First-principles data

Q: What does LAK on r2SCAN geometries give for an In atom (bonded to 5 O; 2.66 Å from the defect) at an O vacancy (charge +2; the missing O was bonded to 4 In; nearest metals In at 2.5 Å, In at 2.5 Å, In at 2.5 Å, In at 2.7 Å and In at 3.5 Å) in amorphous In2O3 (remark: such values missed their lab check, which had only other elements; a learned potential made the glass; the sign means little, as η is near 1)?
A: The ¹¹⁵In NMR quadrupolar coupling parameter C_Q is -262 MHz.

Q: What does LAK on r2SCAN geometries give for an In atom (bonded to 5 O; 2.52 Å from the defect) at an O vacancy holding two H (charge +2; as one H on metal and a hydroxyl; the missing O was bonded to 2 In and 1 Zn; nearest metals Zn at 1.8 Å, In at 2.2 Å, In at 2.5 Å, In at 3.4 Å and In at 3.4 Å) in amorphous ternary oxide containing indium and zinc in a mole ratio of 5 to 1 (remark: such values missed their lab check, which had only other elements; a learned potential made the glass)?
A: The ¹¹⁵In NMR quadrupolar coupling parameter C_Q is -261 MHz.

Q: What does r2SCAN with semicore states give for an In atom (bonded to 5 O at 2.07 to 2.29 Å) in amorphous In-Ga-Zn oxide (In:Ga:Zn = 3:2:1) (defect-free, quenched sample 3) (remark: such values missed their lab check, which had only other elements; a learned potential made the glass)?
A: The ¹¹⁵In NMR quadrupolar coupling parameter C_Q is 261 MHz.

Q: What does LAK on r2SCAN geometries give for an In atom (with a share of the trapped electrons; neighbours O at 2.19, 2.20, 2.26, 2.28 and 2.44 Å; nearest metal Ga at 3.07 Å; 1.91 Å from the defect) at an O vacancy (charge 0; the missing O was bonded to 2 In and 2 Ga; nearest metals Ga at 1.7 Å, In at 1.9 Å, Ga at 2.6 Å, In at 2.7 Å and Ga at 3.6 Å) in amorphous In-Ga-Zn-O (In:Ga:Zn = 2:3:1) (remark: such values missed their lab check, which had only other elements; a learned potential made the glass)?
A: The ¹¹⁵In NMR quadrupolar coupling parameter C_Q is 146 MHz and the electric field gradient asymmetry parameter is 0.35.